We ran HSE06+D3(BJ) on monoclinic ZnNS3 in C2/m and found that its lowest zone-center optical phonon frequency (negative if imaginary) is -69.23 cm^-1. When cubic TiZnF6 in Fm-3m ((001) in-plane biaxial strain of -3%) is calculated with GGA-PBEsol, the total (electronic + ionic) dielectric constant is 11.3. We ran vdW-DF-cx on Zn6S4SeTe in P3m1 and found that its computed electronic band gap is 0.17 eV. When hexagonal Sn2Al3RuZr3 in P-62m is calculated with optB88-vdW, the DOS within ~0.2 eV of EF is 0.617 states/eV per atom. We ran HSE on hexagonal W3Zr2N5 in P-6m2 (same cell size and shape as Ti2W3N5) and found that its computed electronic band gap is 0.00 eV. We ran GGA-PBEsol on rhombohedral Sn2ScLiO6 in R3 and found that its computed min. direct gap is 2.796 eV. When rock salt CdO ((110) in-plane biaxial strain of -0.75%) is calculated with PET-OMAD-S (machine-learned potential), the lowest zone-center optical phonon frequency (negative if imaginary) is 260.0 cm^-1. When Nb2W2CN3 in Pmm2 is calculated with PET-OMAD-S (machine-learned potential), the bulk modulus is 326 GPa.